Compound, System, Method, Remark, Height of the mobile cation above the layer's middle [Å]
"CuInP2S6 (monolayer, structure type CuInP2S6)", "relaxed from a polar start, dipole pointing up", LDA, the same calculation in r2SCAN+rVV10 missed its lab check; another form is lower than the polar one, 1.370